crystal & space group & case & theory & remark & Arrhenius activation energy of the basal-plane mass-transport diffusion coefficient of Ta (not the tracer coefficient) at 300 °C [eV] & log10 of the mass-transport (not tracer) diffusion coefficient of Ta in cm²/s at 100 °C in the basal plane & log10 of the mass-transport (not tracer) diffusion coefficient of Ta in cm²/s at 300 °C in the basal plane & log10 of the mass-transport (not tracer) diffusion coefficient of Ta in cm²/s at 400 °C in the basal plane & frequency factor D$_{0}$ for net tantalum transport perpendicular to the c axis (not tracer diffusion) [cm²/s] & activation volume for net-transport (non-tracer) diffusion of Ta in the basal plane [atomic volumes] \\
\hline
Al3Ta & I4/mmm & 0.2 at.% excess Al, D022 structure & r2SCAN + transition-state theory with r2SCAN vibrations & this method missed its lab check on diffusion in compounds; a lower path may exist & 4.53 & -62.5 & -41.1 & -35.2 & 0.05 & 0.82 \\